Within ωB97X-D3(BJ), gaseous Ti(OEt)3 (name: triethoxotitanium) is found to have a Ti-O distance (center to ligand) of 1.801 Å, a smallest O-Ti-O angle of 119 degrees and a largest O-Ti-O angle of 121 degrees.

Within B3LYP-D4/C-PCM, intermediate 1 in the scission of the Ti-O bond of TiO<sub>2</sub> (cluster model Ti(OH)<sub>2</sub>F-OTi(OH)<sub>3</sub>) by H<sub>3</sub>PO<sub>4</sub> in an aqueous medium (3 further explicit waters, etchant at 1 mol/L, a path on which the metal first binds the new group; at this point: with the bond whole and a new group other than water on the metal) is found to have a Ti-O distance (bond to the leaving group) of 1.858 Å.

Within B3LYP-D4/C-PCM, the intermediate for Ti-O bond breaking in TiO<sub>2</sub> wet etching by aqueous Cl⁻ (cluster model Ti(OH)<sub>3</sub>-OTi(OH)<sub>3</sub>) (3 further explicit waters, etchant at 1 mol/L, a path on which the metal first binds the new group; at this point: with the bond whole and a new group other than water on the metal) is found to have a Ti-O distance (bond to the leaving group) of 2.034 Å, a Ti-Cl distance (new bond) of 2.414 Å and an angle between the new bond and the bond to the leaving group of 152 degrees.

Within ωB97X-D3(BJ), gaseous Ti(OtBu)⁺ (triplet, rearranged, cation of: (tert-butoxo)titanium) is found to have a Ti-O distance of 1.802 Å.

Within B3LYP-D4/C-PCM, the transition state in the aqueous cleavage of the Ti-O bond of Ti(OH)2F-OTi(OH)3 (a cluster model of TiO2) by OH⁻ (3 further explicit waters, etchant at 1 mol/L, hydrolysis; at this point: Ti-O breaks) is found to have a Ti-O distance (bond to the leaving group) of 2.916 Å and a magnitude of the imaginary frequency of 88 cm-1.

Within ωB97X-D3(BJ), gaseous Ti(OtBu)3⁺ (singlet, cation of: tris(tert-butoxo)titanium) is found to have a Ti-O distance (center to ligand) of 1.727 Å and a O-Ti-O angle of 115 degrees.

Within B3LYP-D4/C-PCM, the second transition state in the aqueous cleavage of the Ti-O bond of Ti(OH)3-OSi(OH)3 (a cluster model of a silicate of Ti) by F⁻ (3 further explicit waters, etchant at 1 mol/L, a path on which the metal first binds the new group; at this point: 2 H transfers) is found to have a Ti-O distance (bond to the leaving group) of 2.108 Å and a magnitude of the imaginary frequency of 621 cm-1.

the second intermediate in the aqueous cleavage of the Ti-O bond of Ti(OH)3-OTi(OH)3 (a cluster model of TiO2) by HF with H3O⁺ (3 further explicit waters, etchant at 1 mol/L, its parts already together, a path on which the metal first binds the new group; at this point: with the bond whole and a new group other than water on the metal) was studied in B3LYP-D4/C-PCM, where its Ti-O distance (bond to the leaving group) equals 2.162 Å, its Ti-F distance (new bond) equals 1.832 Å and its angle between the new bond and the bond to the leaving group equals 164 degrees.